Within PET-OMat-S (machine-learned potential), MoTi3Si4 (space group Pmmm) ((010)-plane biaxial strain: -0.75%) is found to have a lowest optical phonon at the zone centre (negative if imaginary) of -50.02 cm⁻¹.

InPO4 (space group P3121) was studied in r²SCAN, where its mean electron effective mass equals 0.49 m_e.

Within PBE+D3(BJ), VPtS2Se2 (space group P2/m) is found to have a density of states within about 0.2 eV of the Fermi level of 0.480 states/eV per atom, a spin polarisation near the Fermi level of 63.94 % and a largest spin moment on one atom of 1.223 μB.

AlGa2InSb4 (space group Pmm2) ((001) in-plane biaxial strain of -2.4%, no out-of-plane cell relaxation) was studied in LDA, where its energy relative to the unstrained cell equals 13.64 meV/atom and its mean in-plane stress, positive in tension equals -3.243 GPa.